Calculated properties

We ran HSE06 on Se replacing a dangling-bond N atom whose three back-bonds go to Ga, near the Al2SiO5/GaN(0001) interface (interface 2 (Al2SiO5 on N-polar GaN(000-1)), 1.2 Å into the GaN) (remark: one site in one model; includes a wider rearrangement of the stack; not checked against measurements) and found that its passivation reaction energy (negative if exothermic) exchanging atoms with trigonal Se and N2 molecules (Fermi level at mid-gap of GaN) is -1.33 eV.